Computed values

Within AK13, C2H18CdN2O12S2 (space group P-1) (-0.8% equibiaxial strain in (001)) is found to have a calculated band gap E_g of 6.55 eV. Within mBEEF, Pb2CdBr6 (space group P-31m) (remark: doubtful: it includes the strain energy of another functional's geometry) is found to have an E_f of -1.06 eV atom⁻¹. Within DFT (PBEsol), AlGaIn2P4 (space group R3m) (+0.8% equibiaxial strain in (0001)) is found to have a volume of 23.0 Å³ per atom. Within DFT (PBEsol), Fe3Pd5Pt2 (space group P4/mmm) is found to have a spin polarisation in the vicinity of the Fermi level of -32.36 %, a max. atomic spin moment m_s of 3.006 Bohr magnetons and an orbital magnetic moment μ_L of the most magnetic species of 0.066 Bohr magnetons.